BeFeNiSi (beryllium iron nickel silicide), (110)-oriented film, ~8 Å thick, outermost Be replaced by Mg / GGA-PBE / electronic density of states near the Fermi level (within about 0.2 eV) 0.585 states/eV per atom / spin polarization ratio near the Fermi energy -40.86 %
intermetallic Fe5Ni2 (C2/m), (100) face, film 12.2 angstroms in thickness / GGA-PBE / electronic density of states near the Fermi level (within about 0.2 eV) 0.973 states/eV per atom / spin polarization ratio near the Fermi energy -52.20 % / largest atomic spin magnetic moment 2.716 Bohr magnetons
Nb2Mo3 (C2/m), (100) surface, 13.1 Å film / GGA-PBE / electronic density of states near the Fermi level (within about 0.2 eV) 0.756 states/eV per atom
intermetallic CuZnSn (Fmmm), (110) face, film 9.1 angstroms in thickness / GGA-PBE / electronic density of states near the Fermi level (within about 0.2 eV) 0.382 states/eV per atom
intermetallic CoFe (Pm-3m), (110) face, film 3.9 angstroms in thickness / revPBE / electronic density of states near the Fermi level (within about 0.2 eV) 0.572 states/eV per atom / spin polarization ratio near the Fermi energy -42.86 % / largest atomic spin magnetic moment 2.763 Bohr magnetons
W3Ge2Si4 (C2/m), (010) face, film 9.2 angstroms in thickness / GGA-PBE / electronic density of states near the Fermi level (within about 0.2 eV) 0.509 states/eV per atom
PtTe (R-3m), (10-11) surface, 6.8 Å film / GGA-PBE / electronic density of states near the Fermi level (within about 0.2 eV) 0.447 states/eV per atom
Ti (P6/mmm), (0001) surface, 13.0 Å film / GGA-PBEsol / electronic density of states near the Fermi level (within about 0.2 eV) 1.277 states/eV per atom